{"compound": "Na2BeSnAs2", "space_group": "No. 156", "method": "r2SCAN shifted to the HSE06 gap", "theoretical onset above band gap [eV]": 0.62, "onset of direct absorption at 10 per μm [eV]": 2.31, "direct absorption at 589 nm [per μm]": 1.7, "efficiency of an ideal solar cell 0.5 μm thick by direct absorption [%]": 15.6}
{"compound": "C14H20CuN4O12Zn", "space_group": "P-1", "method": "r2SCAN+rVV10 shifted to the HSE06 gap", "theoretical onset above band gap [eV]": 0.60, "onset of direct absorption at 10 per μm [eV]": 3.36, "direct absorption at 589 nm [per μm]": 0.00, "efficiency of an ideal solar cell 0.5 μm thick by direct absorption [%]": 3.5}
{"compound": "MgAlCrS4", "space_group": "Imma", "method": "r2SCAN shifted to the HSE06 gap", "theoretical onset above band gap [eV]": 0.39, "onset of direct absorption at 10 per μm [eV]": 2.99, "direct absorption at 589 nm [per μm]": 0.00, "efficiency of an ideal solar cell 0.5 μm thick by direct absorption [%]": 8.9}
{"compound": "Mg2PSe", "space_group": "R3m", "method": "r2SCAN shifted to the HSE06 gap", "theoretical onset above band gap [eV]": 1.25, "onset of direct absorption at 10 per μm [eV]": 3.35, "direct absorption at 589 nm [per μm]": 0.48, "efficiency of an ideal solar cell 0.5 μm thick by direct absorption [%]": 8.5}
{"compound": "In3AsSe2S", "space_group": "No. 31", "method": "r2SCAN+rVV10 shifted to the HSE06 gap", "theoretical onset above band gap [eV]": 0.43, "onset of direct absorption at 10 per μm [eV]": 2.81, "direct absorption at 589 nm [per μm]": 5.2, "efficiency of an ideal solar cell 0.5 μm thick by direct absorption [%]": 21.8}
{"compound": "K3CeNp2Te6", "space_group": "No. 12", "method": "r2SCAN+rVV10 shifted to the HSE06 gap", "theoretical onset above band gap [eV]": 0.56, "onset of direct absorption at 10 per μm [eV]": 2.34, "direct absorption at 589 nm [per μm]": 1.9, "efficiency of an ideal solar cell 0.5 μm thick by direct absorption [%]": 14.6}
{"compound": "K5AuO2Se", "space_group": "No. 123", "method": "r2SCAN+rVV10 shifted to the HSE06 gap", "theoretical onset above band gap [eV]": 0.53, "onset of direct absorption at 10 per μm [eV]": 3.99, "direct absorption at 589 nm [per μm]": 0.00, "efficiency of an ideal solar cell 0.5 μm thick by direct absorption [%]": 2.7}
{"compound": "Cs2TlVI6", "space_group": "C2/m", "method": "r2SCAN+U+rVV10 shifted to the HSE06 gap", "theoretical onset above band gap [eV]": 0.01, "onset of direct absorption at 10 per μm [eV]": 2.87, "direct absorption at 589 nm [per μm]": 0.84, "efficiency of an ideal solar cell 0.5 μm thick by direct absorption [%]": 23.4}